{"formula": "body-centered cubic elemental silver", "case": "uniaxially strained by +1.2% along [001]", "xc": "MACE-MPA-0 (machine-learned potential)", "strain energy [meV per atom]": -0.065, "uniaxial normal stress (compression negative) [GPa]": -0.105}